First-principles data

| Crystal | Case | Functional | Remark | Result |
|---|---|---|---|---|
| the gas-phase protolysis SiHCl3 + HCOOH → SiCl3OCHO + H2 | - | ωB97M-V//ωB97X-D3(BJ) | - | ΔH_rxn at 298 K -74.5 kJ/mol; reaction free energy ΔG at 100 °C and 1 bar -57.8 kJ/mol; reaction free energy ΔG at 200 °C and 1 bar -53.5 kJ/mol; reaction free energy ΔG at 300 °C and 1 bar -49.4 kJ/mol; reaction free energy ΔG at 400 °C and 1 bar -45.6 kJ/mol |
| gas-phase reaction SiH3(OiPr) → SiH2 + iPrOH | - | PBE0-D3(BJ) | not checked against measurements | enthalpy of reaction at 298 K 316.8 kJ/mol; reaction entropy ΔSr (298 K, 1 bar) 153 J/(mol K) |
| vapor-phase abstraction reaction of SiHCl₃ with hydrogen atoms producing SiCl₃ and H₂ | - | PW6B95-D3(BJ)//ωB97X-D3(BJ) | - | ΔH_rxn at 298 K -55.0 kJ/mol |
| gas-phase reaction Hf(CH3O)3Cp + SiH3NHSiH3 → Hf(N(SiH3)2)(CH3O)2Cp + CH3OH | second reactant: a molecular model of an imide bridge; surface modeled: silicon nitride | PBE0-D3(BJ)//ωB97X-D3(BJ) | not checked against measurements | ΔH_rxn at 298 K 32.3 kJ/mol |